First-principles data

When TiMoCu (F-43m) (on the lattice of TiMoAl) is calculated with WC, the magnetic moment is 0.89 μB/atom.

We ran HSEsol on ZrVSe4 (Pc) and found that its magnetic moment is 0.17 μB/atom.

We ran PBEsol on NiCu (No. 59) (-0.75% biaxial strain in the (001) plane) and found that its magnetic moment is 0.14 μB/atom.

We ran LDA on a 2D form of VS<sub>2</sub> (-2.4% biaxial strain in its plane) (remark: doubtful) and found that its magnetic moment is 0.00 μB/atom.